Compound  System  Theory  Remark  Result
interstitial boron impurity just beneath the (100) face of molybdenum  1.3 B atoms/nm², most stable site up to 2.15 Å deep  rev-vdW-DF2  a host atom moved far off its site; metastable, as a structure with a displaced host atom lies lower  vibrational frequency of B in the fixed host (lowest of three modes) 352 cm⁻¹; vibrational frequency of B in the fixed host (middle of three modes) 483 cm⁻¹; vibrational frequency of B in the fixed host (highest of three modes) 605 cm⁻¹
Ni/Si-terminated NiSi(010) with B at the transition state for inward diffusion  axes b < a < c, 1.7 B atoms/nm², between its most stable site on the surface and that up to 2.15 Å deep  rev-vdW-DF2  -  vibrational frequency of B in the fixed host (lower of two modes across the path) 337 cm⁻¹; vibrational frequency of B in the fixed host (higher of two modes across the path) 643 cm⁻¹